SnO2 (P3121) by LDA => ρ 5.687 g/cm3, mean distance to the closest neighbouring atom 1.947 angstrom, lattice parameter a 5.013 angstrom, cell length c 6.066 angstrom, mean bond length between the Sn site and its 4 nearest neighbours 1.956 angstrom; vs measured: SnO2 (cassiterite, P42/mnm): density 6.99 g/cm³ (pure material)